First-principles data

gas-phase dissociative ionization e⁻ + ScCp3 → ScCp2⁺ + Cp + 2 e⁻; B2GP-PLYP-D3(BJ)//ωB97X-D3(BJ) (remark: not checked against measurements); thermodynamic energy threshold E_thr at 0 K 8.33 eV